Relaxed structures from a DFT study of a neutral Pb atom on Si's site in clean Si(001)-2×1, strained by +3.0% in its plane

They can include metastable forms and reference structures, such as a clean host or a free molecule. Learned potentials proposed many of the starting structures, and made any amorphous part.

A slab (H32PbSi223), relaxed in r2SCAN+rVV10 with the first 64 atoms held:
256
Lattice="15.836 0 0 0 15.836 0 0 0 30" pbc="T T F"
H 1.154 1.98 6
H 2.805 1.98 6
H 5.113 1.98 6
H 6.764 1.98 6
H 9.072 1.98 6
H 10.723 1.98 6
H 13.031 1.98 6
H 14.682 1.98 6
H 1.154 5.939 6
H 2.805 5.939 6
H 5.113 5.939 6
H 6.764 5.939 6
H 9.072 5.939 6
H 10.723 5.939 6
H 13.031 5.939 6
H 14.682 5.939 6
H 1.154 9.898 6
H 2.805 9.898 6
H 5.113 9.898 6
H 6.764 9.898 6
H 9.072 9.898 6
H 10.723 9.898 6
H 13.031 9.898 6
H 14.682 9.898 6
H 1.154 13.857 6
H 2.805 13.857 6
H 5.113 13.857 6
H 6.764 13.857 6
H 9.072 13.857 6
H 10.723 13.857 6
H 13.031 13.857 6
H 14.682 13.857 6
Si 0 1.98 6.942
Si 3.959 1.98 6.942
Si 7.918 1.98 6.942
Si 11.877 1.98 6.942
Si 0 5.939 6.942
Si 3.959 5.939 6.942
Si 7.918 5.939 6.942
Si 11.877 5.939 6.942
Si 0 9.898 6.942
Si 3.959 9.898 6.942
Si 7.918 9.898 6.942
Si 11.877 9.898 6.942
Si 0 13.857 6.942
Si 3.959 13.857 6.942
Si 7.918 13.857 6.942
Si 11.877 13.857 6.942
Si 0 0 8.273
Si 3.959 0 8.273
Si 7.918 0 8.273
Si 11.877 0 8.273
Si 0 3.959 8.273
Si 3.959 3.959 8.273
Si 7.918 3.959 8.273
Si 11.877 3.959 8.273
Si 0 7.918 8.273
Si 3.959 7.918 8.273
Si 7.918 7.918 8.273
Si 11.877 7.918 8.273
Si 0 11.877 8.273
Si 3.959 11.877 8.273
Si 7.918 11.877 8.273
Si 11.877 11.877 8.273
Si 1.98 0 9.6
Si 5.937 0 9.607
Si 9.899 0 9.6
Si 13.857 0 9.608
Si 5.927 3.943 9.593
Si 9.908 3.943 9.585
Si 1.979 3.959 9.601
Si 13.856 3.959 9.609
Si 1.98 7.918 9.602
Si 5.942 7.918 9.609
Si 9.895 7.918 9.602
Si 13.856 7.918 9.61
Si 1.979 11.877 9.601
Si 5.927 11.893 9.593
Si 9.908 11.893 9.585
Si 13.856 11.877 9.609
Si 1.979 1.979 10.928
Si 5.937 1.975 10.944
Si 9.899 1.975 10.93
Si 13.857 1.979 10.942
Si 1.979 5.938 10.93
Si 5.919 5.913 10.914
Si 9.917 5.913 10.9
Si 13.856 5.938 10.945
Si 1.979 9.898 10.93
Si 5.918 9.923 10.914
Si 9.917 9.923 10.9
Si 13.856 9.898 10.945
Si 1.979 13.857 10.928
Si 5.937 13.861 10.944
Si 9.899 13.861 10.93
Si 13.857 13.857 10.942
Si 7.926 5.765 12.156
Si 7.926 10.07 12.156
Si 0.009 1.979 12.267
Si 3.948 1.978 12.267
Si 7.926 1.953 12.27
Si 11.87 1.978 12.267
Si 0.008 5.939 12.27
Si 3.948 5.934 12.272
Si 11.869 5.935 12.272
Si 0.008 9.897 12.27
Si 3.948 9.902 12.271
Si 11.869 9.902 12.272
Si 0.009 13.857 12.267
Si 3.948 13.859 12.267
Si 7.926 13.883 12.27
Si 11.87 13.858 12.267
Si 0.009 0 13.599
Si 3.942 0 13.599
Si 7.926 0 13.606
Si 11.864 0 13.599
Si 7.934 3.908 13.601
Si 0.016 3.958 13.599
Si 3.946 3.955 13.601
Si 11.874 3.955 13.601
Si 0.008 7.918 13.603
Si 3.889 7.918 13.603
Pb 7.93 7.918 13.617
Si 11.913 7.918 13.606
Si 0.016 11.878 13.599
Si 3.946 11.881 13.601
Si 7.934 11.927 13.601
Si 11.874 11.881 13.601
Si 5.93 0 14.906
Si 13.853 0 14.903
Si 5.938 3.959 14.904
Si 13.865 3.957 14.906
Si 13.878 7.918 14.911
Si 5.938 11.877 14.903
Si 13.865 11.879 14.906
Si 1.974 0 14.958
Si 9.897 0 14.96
Si 1.981 3.957 14.961
Si 9.909 3.959 14.959
Si 1.948 7.918 14.966
Si 5.749 7.918 15.031
Si 1.981 11.878 14.961
Si 9.909 11.877 14.959
Si 10.078 7.918 15.091
Si 5.935 1.98 16.225
Si 13.859 1.978 16.224
Si 13.861 5.934 16.228
Si 13.861 9.902 16.229
Si 5.935 13.856 16.225
Si 13.859 13.858 16.224
Si 1.978 1.978 16.303
Si 9.902 1.98 16.304
Si 1.976 5.934 16.308
Si 5.907 5.915 16.263
Si 9.932 5.914 16.345
Si 1.976 9.902 16.308
Si 5.907 9.921 16.264
Si 9.932 9.922 16.345
Si 1.978 13.858 16.303
Si 9.902 13.856 16.304
Si 3.998 1.978 17.597
Si 7.876 1.979 17.59
Si 11.925 1.978 17.597
Si 15.794 1.977 17.596
Si 3.98 5.915 17.627
Si 7.877 5.943 17.594
Si 11.944 5.915 17.627
Si 15.794 5.934 17.6
Si 3.98 9.92 17.627
Si 7.877 9.894 17.594
Si 11.944 9.92 17.627
Si 15.794 9.902 17.6
Si 3.998 13.857 17.596
Si 7.876 13.857 17.59
Si 11.925 13.857 17.597
Si 15.794 13.86 17.595
Si 4.039 0 18.922
Si 7.887 0 18.923
Si 11.963 0 18.924
Si 15.805 0 18.929
Si 3.976 3.942 18.949
Si 11.925 3.942 18.949
Si 7.838 3.959 18.919
Si 15.753 3.954 18.928
Si 4.035 7.917 18.927
Si 7.887 7.918 18.928
Si 11.966 7.918 18.928
Si 15.804 7.918 18.927
Si 3.976 11.894 18.949
Si 7.837 11.878 18.919
Si 11.925 11.894 18.95
Si 15.753 11.883 18.927
Si 2.014 0 20.13
Si 9.934 -0.001 20.123
Si 1.934 3.947 20.144
Si 9.865 3.955 20.125
Si 2.01 7.917 20.132
Si 9.935 7.918 20.124
Si 1.934 11.889 20.143
Si 9.864 11.881 20.125
Si 5.968 0 20.376
Si 13.889 0 20.384
Si 13.838 3.947 20.397
Si 5.911 3.955 20.379
Si 5.966 7.918 20.377
Si 13.889 7.918 20.386
Si 5.91 11.881 20.379
Si 13.838 11.888 20.397
Si 1.975 1.971 21.434
Si 9.899 1.977 21.419
Si 1.975 5.936 21.423
Si 9.899 5.937 21.415
Si 1.976 9.9 21.422
Si 9.899 9.899 21.415
Si 1.976 13.865 21.433
Si 9.898 13.859 21.42
Si 5.94 1.977 21.76
Si 13.863 1.972 21.775
Si 5.939 5.937 21.756
Si 13.86 5.936 21.766
Si 5.939 9.899 21.756
Si 13.861 9.9 21.765
Si 5.939 13.859 21.76
Si 13.863 13.864 21.776
Si 8.051 2.072 22.947
Si 8.051 5.839 22.942
Si 3.828 6.032 22.943
Si 11.744 6.034 22.944
Si 3.828 9.806 22.943
Si 11.745 9.804 22.944
Si 8.05 9.995 22.942
Si 8.05 13.763 22.948
Si 3.831 1.877 22.953
Si 11.744 1.88 22.951
Si 0.134 2.064 22.969
Si 0.133 5.84 22.955
Si 0.134 9.996 22.954
Si 0.134 13.769 22.969
Si 3.831 13.961 22.954
Si 11.745 13.957 22.951
Si 1.024 -0.001 23.69
Si 8.928 -0.001 23.668
Si 2.956 3.954 23.665
Si 10.867 3.957 23.662
Si 1.01 7.917 23.666
Si 8.926 7.918 23.656
Si 2.954 11.884 23.664
Si 10.869 11.881 23.663
Si 3.254 0.001 24.325
Si 11.151 0.001 24.306
Si 0.734 3.957 24.301
Si 8.644 3.958 24.294
Si 3.234 7.919 24.286
Si 11.148 7.919 24.29
Si 0.733 11.878 24.305
Si 8.645 11.877 24.291

A slab (H32PbSi223), relaxed in r2SCAN+rVV10 with the first 64 atoms held:
256
Lattice="15.836 0 0 0 15.836 0 0 0 30" pbc="T T F"
H 1.154 1.98 6
H 2.805 1.98 6
H 5.113 1.98 6
H 6.764 1.98 6
H 9.072 1.98 6
H 10.723 1.98 6
H 13.031 1.98 6
H 14.682 1.98 6
H 1.154 5.939 6
H 2.805 5.939 6
H 5.113 5.939 6
H 6.764 5.939 6
H 9.072 5.939 6
H 10.723 5.939 6
H 13.031 5.939 6
H 14.682 5.939 6
H 1.154 9.898 6
H 2.805 9.898 6
H 5.113 9.898 6
H 6.764 9.898 6
H 9.072 9.898 6
H 10.723 9.898 6
H 13.031 9.898 6
H 14.682 9.898 6
H 1.154 13.857 6
H 2.805 13.857 6
H 5.113 13.857 6
H 6.764 13.857 6
H 9.072 13.857 6
H 10.723 13.857 6
H 13.031 13.857 6
H 14.682 13.857 6
Si 0 1.98 6.942
Si 3.959 1.98 6.942
Si 7.918 1.98 6.942
Si 11.877 1.98 6.942
Si 0 5.939 6.942
Si 3.959 5.939 6.942
Si 7.918 5.939 6.942
Si 11.877 5.939 6.942
Si 0 9.898 6.942
Si 3.959 9.898 6.942
Si 7.918 9.898 6.942
Si 11.877 9.898 6.942
Si 0 13.857 6.942
Si 3.959 13.857 6.942
Si 7.918 13.857 6.942
Si 11.877 13.857 6.942
Si 0 0 8.273
Si 3.959 0 8.273
Si 7.918 0 8.273
Si 11.877 0 8.273
Si 0 3.959 8.273
Si 3.959 3.959 8.273
Si 7.918 3.959 8.273
Si 11.877 3.959 8.273
Si 0 7.918 8.273
Si 3.959 7.918 8.273
Si 7.918 7.918 8.273
Si 11.877 7.918 8.273
Si 0 11.877 8.273
Si 3.959 11.877 8.273
Si 7.918 11.877 8.273
Si 11.877 11.877 8.273
Si 1.979 0 9.6
Si 5.937 0 9.607
Si 9.899 0 9.6
Si 13.856 0 9.608
Si 5.928 3.943 9.593
Si 9.909 3.943 9.585
Si 1.98 3.959 9.601
Si 13.856 3.959 9.609
Si 1.979 7.918 9.602
Si 5.941 7.918 9.609
Si 9.894 7.918 9.602
Si 13.856 7.918 9.61
Si 1.98 11.877 9.601
Si 5.928 11.893 9.593
Si 9.909 11.893 9.585
Si 13.856 11.877 9.609
Si 1.979 1.979 10.928
Si 5.937 1.975 10.944
Si 9.899 1.975 10.93
Si 13.857 1.979 10.942
Si 1.979 5.938 10.93
Si 5.919 5.913 10.915
Si 9.917 5.913 10.9
Si 13.856 5.938 10.945
Si 1.979 9.898 10.93
Si 5.918 9.923 10.914
Si 9.917 9.923 10.9
Si 13.856 9.898 10.945
Si 1.979 13.857 10.928
Si 5.937 13.861 10.944
Si 9.899 13.861 10.93
Si 13.857 13.857 10.942
Si 7.926 5.764 12.156
Si 7.926 10.071 12.156
Si 0.009 1.979 12.267
Si 3.948 1.978 12.267
Si 7.927 1.953 12.27
Si 11.87 1.978 12.267
Si 0.008 5.938 12.27
Si 3.948 5.935 12.271
Si 11.869 5.935 12.272
Si 0.008 9.897 12.27
Si 3.948 9.902 12.271
Si 11.869 9.901 12.273
Si 0.009 13.856 12.267
Si 3.948 13.859 12.267
Si 7.927 13.883 12.27
Si 11.87 13.859 12.267
Si 0.015 0 13.598
Si 3.949 0 13.6
Si 7.934 0 13.605
Si 11.87 0 13.6
Si 7.927 3.908 13.602
Si 0.008 3.958 13.599
Si 3.939 3.955 13.6
Si 11.866 3.955 13.6
Si 0.016 7.918 13.602
Si 3.897 7.918 13.604
Pb 7.941 7.918 13.615
Si 11.92 7.918 13.607
Si 0.008 11.878 13.599
Si 3.939 11.881 13.6
Si 7.927 11.927 13.602
Si 11.866 11.881 13.6
Si 5.941 0 14.906
Si 13.863 0 14.903
Si 5.927 3.959 14.904
Si 13.854 3.957 14.906
Si 13.888 7.918 14.91
Si 5.927 11.878 14.903
Si 13.854 11.879 14.906
Si 1.982 0 14.958
Si 9.905 0 14.961
Si 1.973 3.958 14.96
Si 9.901 3.959 14.959
Si 1.957 7.918 14.965
Si 5.762 7.918 15.029
Si 1.973 11.879 14.96
Si 9.901 11.877 14.959
Si 10.088 7.918 15.094
Si 5.935 1.98 16.225
Si 13.858 1.978 16.224
Si 13.861 5.934 16.229
Si 13.861 9.902 16.228
Si 5.935 13.856 16.225
Si 13.858 13.858 16.224
Si 1.978 1.978 16.303
Si 9.902 1.98 16.305
Si 1.976 5.934 16.308
Si 5.907 5.915 16.263
Si 9.932 5.913 16.346
Si 1.976 9.902 16.308
Si 5.907 9.921 16.262
Si 9.932 9.923 16.346
Si 1.978 13.858 16.303
Si 9.902 13.856 16.305
Si 3.997 1.977 17.597
Si 7.875 1.981 17.59
Si 11.925 1.976 17.598
Si 15.793 1.979 17.595
Si 3.981 5.917 17.626
Si 7.876 5.941 17.595
Si 11.944 5.916 17.627
Si 15.794 5.934 17.6
Si 3.981 9.919 17.626
Si 7.876 9.896 17.595
Si 11.944 9.919 17.627
Si 15.794 9.903 17.6
Si 3.997 13.858 17.597
Si 7.875 13.856 17.591
Si 11.924 13.859 17.598
Si 15.793 13.858 17.595
Si 3.987 0 18.928
Si 7.836 0 18.918
Si 11.912 0 18.929
Si 15.753 0 18.923
Si 4.026 3.942 18.944
Si 11.976 3.941 18.946
Si 7.887 3.958 18.924
Si 15.804 3.954 18.932
Si 3.986 7.918 18.931
Si 7.837 7.919 18.923
Si 11.917 7.918 18.932
Si 15.755 7.918 18.923
Si 4.026 11.893 18.944
Si 7.887 11.878 18.924
Si 11.976 11.894 18.946
Si 15.804 11.883 18.932
Si 1.941 0 20.129
Si 9.862 0 20.123
Si 2.004 3.947 20.143
Si 9.934 3.955 20.126
Si 1.942 7.918 20.131
Si 9.867 7.918 20.123
Si 2.004 11.888 20.143
Si 9.934 11.881 20.126
Si 5.909 0 20.376
Si 13.831 0 20.384
Si 13.897 3.948 20.398
Si 5.967 3.956 20.379
Si 5.908 7.918 20.378
Si 13.833 7.918 20.385
Si 5.967 11.881 20.38
Si 13.897 11.889 20.398
Si 1.971 1.971 21.433
Si 9.896 1.977 21.42
Si 1.976 5.937 21.422
Si 9.899 5.938 21.415
Si 1.977 9.899 21.422
Si 9.899 9.898 21.415
Si 1.971 13.865 21.433
Si 9.896 13.859 21.42
Si 5.939 1.977 21.76
Si 13.865 1.971 21.776
Si 5.938 5.937 21.757
Si 13.861 5.937 21.765
Si 5.938 9.899 21.757
Si 13.861 9.899 21.765
Si 5.939 13.859 21.76
Si 13.865 13.865 21.776
Si 8.049 1.879 22.948
Si 3.828 2.073 22.95
Si 11.745 2.074 22.949
Si 3.827 5.84 22.944
Si 11.745 5.842 22.944
Si 8.051 6.034 22.941
Si 8.051 9.801 22.941
Si 3.827 9.998 22.945
Si 11.745 9.996 22.945
Si 3.828 13.764 22.95
Si 11.745 13.764 22.948
Si 8.049 13.955 22.947
Si 0.135 1.869 22.971
Si 0.135 6.034 22.953
Si 0.135 9.802 22.954
Si 0.136 13.965 22.971
Si 2.95 0.001 23.672
Si 10.865 0.001 23.668
Si 1.012 3.953 23.664
Si 8.926 3.957 23.659
Si 2.952 7.919 23.657
Si 10.867 7.919 23.657
Si 1.012 11.882 23.664
Si 8.926 11.878 23.659
Si 0.732 -0.001 24.339
Si 8.642 -0.001 24.299
Si 3.234 3.959 24.296
Si 11.148 3.959 24.292
Si 0.734 7.918 24.299
Si 8.644 7.917 24.292
Si 3.235 11.879 24.298
Si 11.149 11.879 24.293
